First-principles data

rutile TiO2 (P42/mnm), Ir on Ti's site, charge 0, spin 1/2, about C2h symmetry, nucleus: Ti with 6 O at 1.92 to 1.99 Å, 3.59 Å from the atom with the most spin, mean of 4 alike / r²SCAN on HSE06 geometries / atomic spin population (Voronoi partitioning) 0.006 electrons